With r2SCAN+SOC, we obtain for SrCaLa2Pd4As4 (C2/m) (remark: doubtful: it includes the strain energy of another functional's geometry) an energy of mixing ΔE_mix (reference states: SrLaPd2As2 and CaLaPd2As2, both in space group P-3m1) of 5.050 meV atom⁻¹.